Calculated properties

PBEsol gives a neutral As vacancy (V_As) in AlGa2P2As [P3m1] (24-atom supercell, referenced to the pure elements) a formation energy of 2.99 eV.

PBE gives a neutral Si vacancy in orthorhombic tridymite (SiO2) [C2221] (36-atom cell, Si-rich) (remark: doubtful: it includes the strain energy of another functional's geometry) a formation energy of 14.69 eV.

LDA gives neutral interstitial Ni (Ni_i) in Ni20Mg3B6 [Fm-3m] (29-atom supercell, referenced to the pure elements) (remark: doubtful: it includes the strain energy of another functional's geometry) a formation energy of 1.86 eV.

r2SCAN+D3(BJ)-ATM predicts that a neutral Al vacancy (V_Al) (site 2 of 3) in Al3Ga2InN6 [Pm] (24-atom supercell, referenced to the pure elements) has a formation energy of 8.99 eV.